DFT results

Q: What does DFT (PBEsol) give for a neutral missing O atom (next to 1 Sn and 3 Zn) in ordered Mg0.5Zn1.5SnO4 in Imm2, No. 44 (28-atom supercell, referenced to the pure elements)?
A: The defect formation energy is 3.94 eV.

Task: estimate the MACE-MPA-0 (machine-learned potential) result for ZrCaP2O8 in C2/m, No. 12.
Answer: bulk elastic modulus 62 GPa

Q: What does DFT (PBEsol) give for ordered Zn0.25Hg0.75Te in P-43m, No. 215?
A: The theoretical bandgap is 0.00 eV.

Task: estimate the DFT (r2SCAN) result for Zr substituting for Hf in Ba2LaHfO6 in C2/m (1 in 4).
Answer: lattice constant a 10.66 angstrom, cell parameter along the b axis 6.152 angstrom, unit-cell parameter c 6.227 angstrom, mean dopant–neighbour distance over the 6 closest atoms 2.101 angstrom and volumetric strain based on volume per atom 0.211 %